DFT results

Au_Ga in zinc-blende gallium arsenide (charge 0, spin 1, about C3v symmetry, nucleus: As with 3 Ga at 2.42 to 2.43 Å and 1 Au at 2.47 Å, 2.47 Å from the atom with the most spin) was studied in DD-PBE0 on HSE06 geometries (remark: the ground state is unsure; sensitive to the k-mesh; rough, as it's sensitive to the k-mesh), where its ⁷⁵As NQCC equals -52.3 MHz.